NaFe3Br9 (Cc) by r²SCAN+U+rVV10 => formation energy from the elements -0.78 eV atom⁻¹
PbCdI₂Br₂ (C2/m, No. 12) by r²SCAN+SOC => bandgap (r2SCAN, SOC included) 2.57 eV